HSE06 run on PtMnBaO6 (space group #149), neutral interstitial H atom, simulation box of 27 atoms finished: computed widest band gap in the vicinity of the Fermi level = 1.608 eV, computed HOMO-LUMO gap = 0.842 eV, net μ_spin per cell = 4 Bohr magnetons, largest local magnetic moment (spin contribution) = 2.894 Bohr magnetons
r2SCAN run on TaBa5N4F2 (space group #8) finished: a = 6.353 Å, b = 10.40 Å, length of lattice vector c = 7.930 Å
PBEsol run on Ca3InN3 (space group P63/m), (0001) surface, 7.5 Å film finished: conduction band minimum below the vacuum level = 3.10 eV
PBEsol run on BaSb3 (space group #12), Sn on the Sb site (3-fold site), 1-in-24 replacement finished: substitution energy = 0.00 eV
HSE06@PBE run on LaAlO3 (lanthanum aluminate) (space group #74) finished: computed E_g = 5.49 eV; vs measured: LaAlO3 (perovskite): band gap 5.6 eV (d-state bandgap)
LDA run on GaPtSr (space group #187), Hg on the Ga site, 1-in-8 replacement finished: density of states N(E) averaged over approximately E_F ± 0.4 eV = 0.579 states/eV per atom
HSE06 run on A15 Mo3Ge (space group Pm-3n), Zr substituting for Mo, 1 in 24 finished: substitution energy = -0.51 eV
PBEsol run on La2NTe (space group #66), neutral Te vacancy, relative to the pure elements, supercell of 32 atoms finished: defect formation energy = 3.45 eV